## Σ3 (111)[1-10] symmetric tilt grain boundary in fcc Ir
PBEsol results
remark: not checked against measurements
work of separation: 5.21 J/m²

## Σ33(225) symmetric tilt grain boundary with a [1-10] tilt axis in BCC Mo
PBEsol results
remark: not checked against measurements
work of separation: 5.06 J/m²